Simulation summary

Crystal; Case; Method; Remark; Result
otherwise H-covered Si(001)-2×1 with rebonded SB steps; reaction BH3(g) → BH2* + H* (dissociative adsorption) at the two atoms of the upper terrace's last dimer (bare Si and bare Si), 4.73 nm² cell; HSE06-D3(BJ)//r2SCAN+rVV10 with a CCSD(T) cluster correction; r2SCAN+rVV10 missed its lab check on barriers; "activation barrier (from the adsorbed state) 0.01 eV; transition-state energy (relative to the separated reactants) -1.89 eV; reverse barrier 0.06 eV"
amorphous SiO2 with 4.1 OH/nm²; "reaction O-H* + (O)2BCl* → (O)3B* + HCl (later ligand exchange; following O-H* + BCl3 → O-BCl2* + HCl and then O-H* + O-BCl2* → (O)2BCl* + HCl; the grafted B is bonded to two O of the surface), 1.45 nm² cell"; ωB97M-V//r2SCAN+rVV10; "r2SCAN+rVV10 missed its lab check on barriers; may be largely strain; one patch of a glass that a learned potential made"; "activation barrier (from the start of the path) 1.96 eV; reverse barrier (from the adsorbed products) 0.66 eV"